Computed values

With DFT (PBEsol), we obtain for NbW5 [C2/m] a bulk modulus of 299 GPa.
Calculations on MgRuIn [Amm2] with DFT (PBEsol) yield a bulk modulus of 118 GPa.
Calculations on Fe3Hf4Rh [P4/mmm] with MACE-MPA-0 (machine-learned potential) yield a bulk modulus of 146 GPa.
With PET-OMat-S (machine-learned potential), we obtain for AsGa4In3Sb6 [Cm] a bulk modulus of 40 GPa.
With PET-OMat-S (machine-learned potential), we obtain for Eu2InBi5 [I4/mmm] (remark: not the ground state) a bulk modulus of 44 GPa.
With PET-OMat-S (machine-learned potential), we obtain for Al5B2GaN8 [P3m1] a bulk modulus of 210 GPa.
With PET-OMat-S (machine-learned potential), we obtain for Ti2Ir6B [Fm-3m] a bulk modulus of 275 GPa.
With MACE-MPA-0 (machine-learned potential), we obtain for Al4PNSb2 [I-42m] a bulk modulus of 84 GPa.
With r2SCAN meta-GGA, we obtain for CdCu3MgSn [P63mc] a bulk modulus of 94 GPa.
With PET-MAD-S 1.6 (machine-learned potential), we obtain for Al3AsP2 [C2/m] (C2/m order) a bulk modulus of 97 GPa.
Calculations on Al2CoFe [P4/mmm] with SevenNet-0 (machine-learned potential) yield a bulk modulus of 194 GPa.
Calculations on As2Mg2Zn [Ibam] with PET-OMat-S (machine-learned potential) yield a bulk modulus of 56 GPa.
Calculations on Ir3Co4Pt [P4mm] with MACE-MPA-0 (machine-learned potential) yield a bulk modulus of 270 GPa.
Calculations on Mg3HgS3Se [Amm2] with PET-OMat-S (machine-learned potential) yield a bulk modulus of 50 GPa.
With DFT-LDA, we obtain for CrCu3 [I4/mmm] a bulk modulus of 172 GPa.
With r2SCAN meta-GGA, we obtain for Nb3TaTi4 [P4/mmm] a bulk modulus of 142 GPa.
Calculations on BrNiO3Sr2 [P4/nmm] with DFT (PBEsol) yield a bulk modulus of 37 GPa.
With PET-OMat-S (machine-learned potential), we obtain for Ag5Ta [C2/m] a bulk modulus of 108 GPa.
Calculations on Al4CoCu2 [P4/mmm] with r2SCAN meta-GGA yield a bulk modulus of 134 GPa.
Calculations on ZrCoGa2 [Cmcm] with PET-OMat-S (machine-learned potential) yield a bulk modulus of 130 GPa.
With r2SCAN meta-GGA, we obtain for AsGe2PRb2 [P3m1] a bulk modulus of 37 GPa.
Calculations on Lu2NbO8V [I-4m2] with MACE-MPA-0 (machine-learned potential) yield a bulk modulus of 145 GPa.
With MACE-MPA-0 (machine-learned potential), we obtain for Ba2O5Ti2 [Pmmm] a bulk modulus of 128 GPa.
Calculations on Ag2AlGaO4 [R-3m] with GAM yield a bulk modulus of 126 GPa.
Calculations on O6Pb2TiW [C2/m] with DFT (PBEsol) yield a bulk modulus of 195 GPa.
With r2SCAN meta-GGA, we obtain for NbMnCoPt [Pmmm] (remark: doubtful) a bulk modulus of 189 GPa.
With DFT (PBEsol), we obtain for LuO3Sc [R3c] a bulk modulus of 168 GPa.
Experimentally, Cl2Ni (R-3m) has a bulk modulus of 25.3 GPa. With optPBE-vdW, we obtain for Cl2Ni [P21/c] a bulk modulus of 22 GPa.
Calculations on Pd5Pt6Si [Cmmm] with PET-OMat-S (machine-learned potential) yield a bulk modulus of 207 GPa.
Calculations on Al3MoRu2 [P4/mmm] with SevenNet-0 (machine-learned potential) yield a bulk modulus of 173 GPa.
With DFT (PBEsol), we obtain for Hf4NiSb [P4/mcc] a bulk modulus of 129 GPa.
With PET-MAD-S 1.6 (machine-learned potential), we obtain for ScZrRuIn [P4mm] a bulk modulus of 80 GPa.